Computed values

r2SCAN predicts that CsNbMoN4 (space group No. 159) has a share of the lattice thermal conductivity that is tunnelling between modes in r2SCAN at 300 K of 22 %, a mean width of the phonons, as a share of their frequency, in r2SCAN at 300 K of 5.2 %, a lattice thermal conductivity in its best direction at 300 K by the Boltzmann equation in r2SCAN of 2.79 W/(m K), a free path beyond which half of the heat is carried at 300 K by the Boltzmann equation in r2SCAN of 2.6 nm, a mean lattice thermal conductivity with one isotope of each element at 300 K by the Boltzmann equation in r2SCAN of 2.00 W/(m K) and a share of the heat-carrying phonons' scattering that is by four-phonon collisions at 300 K by the Boltzmann equation in r2SCAN of 30 %.
r2SCAN gives Sc4OsCl4 (space group No. 15) a share of the lattice thermal conductivity that is tunnelling between modes in r2SCAN at 300 K of 10 %, a ratio of the best direction's lattice thermal conductivity to the worst's at 300 K by the Boltzmann equation in r2SCAN of 2.70, a lattice thermal conductivity in its worst direction at 300 K by the Boltzmann equation in r2SCAN of 1.75 W/(m K), a mean width of the phonons, as a share of their frequency, in r2SCAN at 300 K of 1.9 %, a lattice thermal conductivity in its best direction at 300 K by the Boltzmann equation in r2SCAN of 4.74 W/(m K) and a free path beyond which half of the heat is carried at 300 K by the Boltzmann equation in r2SCAN of 23.8 nm.
Boltzmann equation in r2SCAN predicts that KLiMg3O4 (space group No. 8) has a share of the lattice thermal conductivity that is tunnelling between modes in r2SCAN at 300 K of 7 %, a mean lattice thermal conductivity at 300 K by the Boltzmann equation in r2SCAN of 5.71 W/(m K), a ratio of the best direction's lattice thermal conductivity to the worst's at 300 K by the Boltzmann equation in r2SCAN of 1.89, a lattice thermal conductivity in its worst direction at 300 K by the Boltzmann equation in r2SCAN of 3.98 W/(m K) and a mean width of the phonons, as a share of their frequency, in r2SCAN at 300 K of 1.9 %.
r2SCAN gives NaHg2O2I (space group No. 180) a share of the lattice thermal conductivity that is tunnelling between modes in r2SCAN at 300 K of 13 %, a ratio of the best direction's lattice thermal conductivity to the worst's at 300 K by the Boltzmann equation in r2SCAN of 2.44, a lattice thermal conductivity in its worst direction at 300 K by the Boltzmann equation in r2SCAN of 1.24 W/(m K), a mean width of the phonons, as a share of their frequency, in r2SCAN at 300 K of 4.0 %, a lattice thermal conductivity in its best direction at 300 K by the Boltzmann equation in r2SCAN of 3.03 W/(m K) and a free path beyond which half of the heat is carried at 300 K by the Boltzmann equation in r2SCAN of 15.9 nm.